atomic H adsorbed on Si-terminated MnP-type RhSi(011) (axes b < a < c) precovered with 12.6 Si per nm², surface cell area 1.58 nm² by r²SCAN+rVV10//rev-vdW-DF2 (remark: the same calculation in rev-vdW-DF2 missed its lab check on clean surfaces; the search may have missed a lower arrangement of the layer) -> formation energy referenced to gas-phase H2 -0.47 eV, adsorption energy difference from the bare surface (positive if weaker) -0.10 eV
O interstitial near the amorphous HfO2/amorphous InGaZnO4 interface, 1.1 Å into the amorphous InGaZnO4 from interface 1, bonded to 1 Hf + 1 O + 1 Zn at charge +2, bonded to 2 In + 1 Zn at charge -2, Fermi level at the VBM of amorphous InGaZnO4, against O2 molecules by HISS (remark: one site in one model; the defect moves or rebonds away from this site; not checked against measurements) -> formation energy (q = 0) 0.74 eV
substitutional nitrogen impurity (N_O) in amorphous In-Ga-Zn-O of composition In:Ga:Zn = 2:3:1, fourfold O site in the pristine host with Ga at 1.98 Å and In at 2.14, 2.20 and 2.28 Å, EF = EC, ½N2 and ½O2 as references by DD-PBE0 (remark: a learned potential made the glass; not checked against measurements, and a related check on crystals missed; one site in one model) -> defect formation energy, q = +1 5.05 eV
interstitial H near the interface of Al2O3 on 4H-SiC(0001), 2.4 Å into the amorphous Al2O3 from interface 2, the C face, (000-1), of 4H-SiC against Al2O3, bonded to 1 O at charge +1, bonded to 2 Al at charge -1, Fermi level at the VBM of 4H-SiC, against H2 molecules by HSE06 (remark: one site in one model; its depth differs with its charge; not checked against measurements) -> formation energy (q = +1) -1.46 eV, formation energy (q = -1) 2.11 eV
AlClF adsorbed on Al-terminated D023-ZrAl3(110) by rev-vdW-DF2 (remark: this method missed its lab check) -> E_f (vs. Al(s), HCl(g), HF(g), H2(g)) -3.66 eV
F interstitial near the amorphous Al2O3/amorphous InGaZn4O7 interface, on the amorphous Al2O3 side of interface 1 at 0.1 Å, 1 Al + 1 Zn neighbours in the +1 state and 2 Al in the -1 state, Fermi level at the valence-band maximum of amorphous InGaZn4O7, isolated F2 molecules as reservoir by r2SCAN (remark: one site in one model; includes a wider rearrangement of the stack; the defect moves or rebonds away from this site; not converged with the cell's size; not checked against measurements) -> formation energy (q = +1) -0.96 eV, formation energy (q = 0) -1.30 eV, formation energy (q = -1) -1.22 eV
CH3N adsorbed on Sc/Si-terminated ScSi(010) (axes c < a < b) by r²SCAN+rVV10//rev-vdW-DF2 (remark: the same calculation in rev-vdW-DF2 missed its lab check) -> E_form (ref. CH4(g), NH3(g), H2(g)) 0.67 eV
Al(CH3)2* on Al/Sc-terminated Al3Sc(111) precovered with 5.2 I*/nm², surface cell area 1.16 nm² by optB88-vdW//rev-vdW-DF2 (remark: the same calculation in rev-vdW-DF2 missed its lab check on clean surfaces; the layer rearranges into a higher form than its reference, and a lower one may exist) -> formation energy referenced to solid Al and gas-phase CH4 and H2 0.47 eV, adsorption energy difference from the bare surface (positive if weaker) 0.33 eV
Ru(cyclo[C(CH2CH2)CHCHCHCH]) adsorbed on Al/Ru-terminated RuAl(110) by rev-vdW-DF2 (remark: this method missed its lab check) -> formation energy referenced to solid Ru and gas-phase CH4 and H2 6.49 eV
AlCpI adsorbed on Al-terminated NiAl(100) by r²SCAN+rVV10//rev-vdW-DF2 (remark: the same calculation in rev-vdW-DF2 missed its lab check; an adsorbate's ring lies on the surface, and has nearly left its metal; some starts fell apart, so it may be short-lived) -> E_f (vs. Al(s), CH4(g), HI(g), H2(g)) 2.83 eV
H interstitial near the amorphous Y2O3/amorphous SiO2 interface, 5.6 Å into the amorphous Y2O3 from interface 2, bonded to 1 O + 1 Y at charge +1, bonded to 4 Y at charge -2, Fermi level at the VBM of amorphous Y2O3, against H2 molecules by HSE06 (remark: one site in one model; the H stays a proton, with its electrons on the stack's own atoms; not checked against measurements) -> formation energy (q = 0) 1.09 eV
CH3C(CH2)NCCH3 adsorbed on the Co/Si-terminated CoSi2(110) surface by optB88-vdW//rev-vdW-DF2 (remark: the same calculation in rev-vdW-DF2 missed its lab check; the surface itself rearranges) -> E_form (ref. CH4(g), NH3(g), H2(g)) 3.99 eV
interstitial hydrogen near the interface of hexagonal BN on single-layer WSe2, 3.3 Å into the h-BN from interface 2, bonded to 1 N at charge +1, bonded to 2 B at charge -1, Fermi level at the VBM of monolayer WSe2, against H2 molecules by r²SCAN+rVV10 (remark: one site in one model; includes a wider rearrangement of the stack; not converged with the cell's size; not checked against measurements) -> formation energy (q = +1) 0.68 eV, formation energy (q = 0) 2.55 eV, formation energy (q = -1) 3.05 eV
CH2CH2OH adsorbed on the Ru(0001) surface precovered with 2.9 × 10^14 PF3/cm², surface cell area 1.02 nm² by rev-vdW-DF2 (remark: this method missed its lab check on clean surfaces) -> E_form (ref. CH4(g), H2O(g), H2(g)) 1.07 eV, adsorption energy difference from the bare surface (positive if weaker) -0.12 eV
AlH(hfac) adsorbed on Al/Cu-terminated η2-CuAl(001) (axes b < c < a), hfac: hexafluoroacetylacetonate by rev-vdW-DF2 (remark: this method missed its lab check; some starts fell apart, so it may be short-lived) -> formation energy relative to Al(s), H2O(g), CH4(g), HF(g) and H2(g) 5.68 eV
substitutional N on the O site near the interface of Al2O3 on Al0.25Ga0.75N(0001), 0.7 Å into the amorphous Al2O3 from interface 1, the Ga face, (0001), of Al0.25Ga0.75N against Al2O3, at a site bonded to 2 Al + 1 Ga, Fermi level at the VBM of Al0.25Ga0.75N, against N2 molecules and O2 molecules by HSE06 (remark: one site in one model; a lower electronic state wasn't relaxed; not checked against measurements) -> formation energy (q = +3) 2.88 eV
interstitial O in a-InGaZnO4 at a reduced density of 4.75 g/cm³, at a site where it rests at charge 0 as a peroxide ion, with O bonded to Ga at 1.90 Å, In at 2.28 Å, and O bonded to Zn at 2.15 Å, In at 2.25 Å, In at 2.26 Å, Fermi level at the conduction band minimum, against ½O2 by HSE06 (remark: a learned potential made the glass; not checked against measurements, and a related check on crystals missed; one site in one model; includes a lasting rearrangement of the glass) -> defect formation energy, q = -2 -1.77 eV
zinc substituting for silicon near the interface of amorphous SiO2 on amorphous InGaZnO4, 2.1 Å into the amorphous SiO2 from interface 2, at a site bonded to 4 O, Fermi level at the VBM of amorphous InGaZnO4, against hcp Zn and Si by r2SCAN (remark: one site in one model; includes a wider rearrangement of the stack; not converged with the cell's size; not checked against measurements) -> formation energy (q = +1) 9.04 eV, formation energy (q = 0) 7.47 eV, formation energy (q = -1) 8.28 eV, formation energy (q = -2) 9.35 eV
SiN(CH3)2 on Ru/Si-terminated RuSi(110) (CsCl type) with 6.2 C/nm² precoverage, surface cell area 0.97 nm² by rev-vdW-DF2 (remark: this method missed its lab check on clean surfaces; the surface itself rearranges; the layer rearranges into a higher form than its reference, and a lower one may exist; an adsorbed state may be short-lived; may include a further rebuilding of the surface) -> ΔEf [CH4(g)/NH3(g)/SiH4(g)/H2(g) reference] 1.20 eV, adsorption energy difference from the bare surface (positive if weaker) 0.86 eV
CH2CHCH adsorbed on the mixed aluminum/iridium-terminated (110) face of IrAl already covered with 5.9 Al(CH3) species per square nanometer, surface cell area 1.02 nm² by r²SCAN+rVV10//rev-vdW-DF2 (remark: the same calculation in rev-vdW-DF2 missed its lab check on clean surfaces) -> E_f (vs. CH4(g), H2(g)) 4.42 eV, adsorption energy difference from the bare surface (positive if weaker) 1.37 eV
Mo(N(CH3)2)3 adsorbed on Mo(321) pre-covered by 13.2 O atoms nm⁻², surface cell area 1.67 nm² by r²SCAN+rVV10//rev-vdW-DF2 (remark: the same calculation in rev-vdW-DF2 missed its lab check on clean surfaces; the layer has a lower arrangement that the search missed) -> E_f (vs. Mo(s), CH4(g), NH3(g), H2(g)) 3.56 eV
amorphous indium gallium oxide (1:1 In:Ga) with one O replaced by F, on a threefold O site with Ga (1.90, 1.92 Å) and In (2.24 Å) neighbors in the defect-free host, Fermi energy at the conduction band edge, with respect to ½F2 and ½O2 by HSE06 (relaxed in HSE06) (remark: a learned potential made the glass; not checked against measurements; one site in one model; may include the glass's own relaxation) -> defect formation energy, q = +1 -0.90 eV
Ni(CH2CHCH2) on NiSi2(111) with Si termination and an Ni precoverage of 15.6 per nm², surface cell area 1.15 nm² by optB88-vdW//rev-vdW-DF2 (remark: the same calculation in rev-vdW-DF2 missed its lab check on clean surfaces) -> formation energy referenced to solid Ni and gas-phase CH4 and H2 2.41 eV, adsorption energy difference from the bare surface (positive if weaker) 0.75 eV
SiCl2F adsorbed on the Si/Ti-terminated Ti5Si3(0001) surface by rev-vdW-DF2 (remark: this method missed its lab check; the program warned about an electronic state) -> ΔEf [HF(g)/SiH4(g)/HCl(g)/H2(g) reference] -5.20 eV
an As vacancy near the interface of Al2O3 on In0.5Ga0.5As(110), 3.1 Å into the In0.5Ga0.5As from interface 1, the upper (110) face of In0.5Ga0.5As against Al2O3, at a site bonded to 2 Ga + 2 In, Fermi level at the VBM of In0.5Ga0.5As, against grey As by HSE06 (remark: one site in one model; not checked against measurements) -> formation energy (q = +3) 1.66 eV, formation energy (q = +2) 1.67 eV
SiCl adsorbed on Si-terminated tetragonal WSi2(112) precovered with 12.1 O per nm², 1.24 nm² cell by rev-vdW-DF2 (remark: this method missed its lab check on clean surfaces; the surface itself rearranges; the layer rearranges into a higher form than its reference, and a lower one may exist; an adsorbed state may be short-lived; may include a further rebuilding of the surface) -> E_form (ref. SiH4(g), HCl(g), H2(g)) -0.57 eV, adsorption energy difference from the bare surface (positive if weaker) 0.55 eV
fluorine interstitial (F_i) in a-In-Ga-Zn-O with In:Ga:Zn = 5:1:6, site where it relaxes to a fluoride ion in the -1 charge state, F coordinated to Zn (2.02 Å) and In (2.05 Å), Fermi level at the CBM, relative to ½F2 by DD-PBE0 (remark: a learned potential made the glass; not checked against measurements; one site in one model) -> defect formation energy, q = -1 -3.29 eV
CH2C(O)CCO adsorbed on Ir(211) with an O precoverage of 3.7 nm⁻², surface cell area 1.09 nm² by rev-vdW-DF2 (remark: this method missed its lab check on clean surfaces) -> E_form (ref. CH4(g), H2O(g), H2(g)) 5.46 eV, adsorption energy difference from the bare surface (positive if weaker) 0.99 eV
O vacancy near the interface of SiO2 on Si3N4 (model 2), at a depth of 4.2 Å in amorphous SiO2 from interface 1, 2-fold coordinated by Si, EF = E_VBM of a-Si3N4, relative to molecular O2 by HSE06 (remark: one site in one model; not checked against measurements) -> formation energy (q = +2) 6.41 eV, formation energy (q = +1) 7.63 eV, formation energy (q = 0) 5.38 eV
atomic O adsorbed on Ni/Si-terminated NiSi(111) precovered with 8.6 CO per nm², 1.16 nm² cell by optB88-vdW//rev-vdW-DF2 (remark: the same calculation in rev-vdW-DF2 missed its lab check on clean surfaces; the surface itself rearranges; the layer rearranges into a higher form than its reference, and a lower one may exist) -> E_f (vs. H2O(g), H2(g)) -1.11 eV, adsorption energy difference from the bare surface (positive if weaker) 0.28 eV
interstitial H near the interface of amorphous Al2O3 on SnO(001), 0.4 Å into the amorphous Al2O3 from interface 1, bonded to 1 O at charge +1, bonded to 1 Sn at charge -1, Fermi level at the VBM of SnO, against H2 molecules by r²SCAN+rVV10 (remark: one site in one model; not checked against measurements) -> formation energy (q = +1) -0.03 eV
TaH3(NH3)Cp2 adsorbed on N-terminated ε-TaN(10-11) by optB88-vdW//rev-vdW-DF2 (remark: the same calculation in rev-vdW-DF2 missed its lab check; an adsorbate's ring lies on the surface, and has nearly left its metal; some starts fell apart, so it may be short-lived) -> E_f (vs. Ta(s), CH4(g), NH3(g), H2(g)) 7.10 eV